We ran GGA-PBEsol on a (11-20)-oriented surface of CrCsSe2 in R-3m (7.7 Å film) and found that its ionization energy is 2.9 eV. We ran HSE06 hybrid DFT on a (010)-oriented surface of CoNaNi2O6 in C2/m (12.5 Å film) and found that its ionization energy is 7.0 eV. When the (100) surface of BaGaAlTe4 in P4/nbm (16.8 Å film) is calculated with r2SCAN meta-GGA, the ionization energy is 5.7 eV. We ran HSE06+D3 on a freestanding sheet of PtSSe3Zr in Pm (2 layers) (remark: doubtful) and found that its ionization energy is 5.7 eV. We ran HSE06 hybrid DFT on a (010)-oriented surface of Cu2SeSnTe3Zn in Cm (8.5 Å film) and found that its ionization energy is 5.1 eV. When a (001)-oriented surface of InI2 (indium diiodide) in Pnna (5.5 Å film) is calculated with GGA-PBEsol, the ionization energy is 5.9 eV. We ran GGA-PBEsol on the (010) surface of MnSbS2Cl in Pnma (5.7 Å film) (remark: not the ground state) and found that its ionization energy is 4.6 eV. We ran DFT-LDA on the (010) surface of InSb3Se6 in P21/m (6.1 Å film) and found that its ionization energy is 4.8 eV. We ran HISS on a (11-20)-oriented surface of CaSi2SrZn2 in P-3m1 (10.5 Å film) and found that its ionization energy is 3.8 eV. When a (001) film of Sr2SbBr (about 10 Å thick ({100} on the underlying cubic axes), with P for the outermost Sb) is calculated with GGA-PBEsol, the ionization energy is 3.5 eV. We ran r2SCAN meta-GGA on a (11-20)-oriented surface of AuNSr2 in R-3m (7.6 Å film) and found that its ionization energy is 2.7 eV. When the (11-20) surface of RbZnP in P63/mmc (6.1 Å film) is calculated with r2SCAN+D4, the ionization energy is 3.8 eV. When a freestanding sheet of NiCl2 (nickel chloride) in P63mc (2 layers) is calculated with MS2, the ionization energy is 7.1 eV. We ran r2SCAN meta-GGA on Ti substituting for Hf in a sheet of HfS2 (25% Ti) and found that its ionization energy is 6.6 eV. We ran DFT-LDA on a (110)-oriented surface of HgS2Zn in Pmn21 (10.6 Å film) and found that its ionization energy is 6.0 eV. We ran DFT-LDA on a (010)-oriented surface of β-boron oxide (9.2 Å film) and found that its ionization energy is 8.2 eV.